Computed values

Compound  Symmetry  Functional  Average volume per atom [Å³ per atom]
V₂W₇N₁₀  Pmm2, orthorhombic  r²SCAN  11
tetragonal copper cadmium germanium selenide  -  HSE  23
Ba₂ZrSe₂S₂  Pbam, orthorhombic  r²SCAN  30
Y2Bi4O8Te  P4/mmm  r2SCAN+rVV10  19
La₅YSc₄Al₅SiO₂₃N  C2, monoclinic  HSE  13
Tc2AlGe3  Amm2  r²SCAN  14
Ba₂Sc₂SnSb  P4/nmm, tetragonal  r2SCAN+rVV10  33
Hf2ZnGeSi2Se  P4/nmm  r²SCAN  17
NiBe₃  Pmma, orthorhombic  r²SCAN  8
Pd2AuAl  P4/mmm  r²SCAN  15
Li₄₇MoO₂₄  Pm, monoclinic  r²SCAN  8
NaBe₄TaO₇  P6₃mc, hexagonal  r²SCAN  9
AgRu₂O₄  Pnma, orthorhombic  r²SCAN  11
Sc8B8N3Cl  P3m1  r²SCAN  11
Ti2SnO6  Pbcn  HSE  11
LiBiSI2  P3m1  r2SCAN+D4  32
InPaO4  P2/c  r2SCANh  13
ThMo₆Se₆S₂  R3̄, rhombohedral  r2SCAN+rVV10  20
TlAlTiGeO₆  C2, monoclinic  r²SCAN  21
Bi₁₆CuZr₁₅O₅₆  P1, triclinic  r²SCAN  15
Lu₁₅AgBi₁₆O₄₈  P1, triclinic  r2SCANh  15
Hg₂Ta₂O₇  Imma, orthorhombic  HSE  13
NaAgGa2O4  Pc  HSE  14
Mg₃Pt₃Au₂B  P6̄2m, hexagonal  r²SCAN  15